Computed values

Q: What does PBE0@PBE give for a 2D sheet of antimony trisulfide (Sb2S3)?
A: The calculated band gap is 2.39 eV.

Task: estimate the PBE+D3(BJ) result for HgGaSeTe (P-6m2, hexagonal) (remark: doubtful).
Answer: density of states within about 0.2 eV of the Fermi level 0.031 states/eV per atom

Q: What does DFT-PBE give for Ru2Co3Ag5 (P-6m2, hexagonal)?
A: The formation energy is 0.20 eV per atom.

Task: estimate the PET-OMat-S (machine-learned potential) result for FeCoPtNi (Pmmm) (+1% uniaxial strain along [010]).
Answer: volume 12.4 Å³ per atom

Task: estimate the SevenNet-0 (machine-learned potential) result for CuNiAl3 (P3m1, trigonal).
Answer: volume 14.4 Å³ per atom

Task: estimate the DFT-PBE result for PtNiSi2 (Pmc2_1, orthorhombic).
Answer: density of states within about 0.2 eV of the Fermi level 0.257 states/eV per atom

Q: What does DFT-PBEsol give for Zr3Sn3N8 (R-3m, rhombohedral)?
A: The electron effective mass is 0.52 electron masses.

Task: estimate the PET-OMat-S (machine-learned potential) result for In4Ga2SbAs5 (C2).
Answer: lowest optical phonon at the zone centre (negative if imaginary) 49.57 cm⁻¹

Q: What does PET-OMAD-S (machine-learned potential) give for molybdenum phosphide (MoP) (P-6m2, hexagonal) (uniaxial [0001] strain of -0.8%)?
A: The energy relative to the unstrained cell is 0.717 meV/atom and the uniaxial stress, positive in tension is -2.072 GPa.

Task: estimate the PBE+D3 result for AgCu2Al (P3m1, trigonal) (remark: doubtful: it includes the strain energy of another functional's geometry).
Answer: formation energy -0.14 eV per atom

Q: What does PET-OMat-S (machine-learned potential) give for Si3Sb4 (P31c, trigonal)?
A: The shear modulus (Hill average) is 14.32 GPa, the Young's modulus (Hill average) is 37.94 GPa, the elastic constant C11 is 57.03 GPa, the elastic constant C12 is 25.37 GPa, the elastic constant C13 is 23.63 GPa and the elastic constant C33 is 65.29 GPa.

Task: estimate the DFT-PBEsol result for face-centered cubic cobalt.
Answer: magnetic moment 1.63 μB per atom
Experimentally, it has a saturation moment per atom of 1.75 μB (fcc, 0 K).